Computed values

Compound	System	Functional	Remark	BE(F 1s) relative to E_vac of the surface prior to adsorption (single-line experimental calibration) [eV]
fluorinated monoclinic HfO2(-111) surface (18.3 F/nm²)	F atom (bonded to Mo; F-Mo 1.82 Å; one of 4 alike) of intact adsorbed MoF6, coverage 0.76 per nm²	r2SCAN ΔSCF on r2SCAN+rVV10 geometries	its lab check passed, but had no case like this; the surface is metastable, as it has a lower form; a bond of the surface opens; less sure, as electrons probably drifted into a level that the hole pulls down	693.10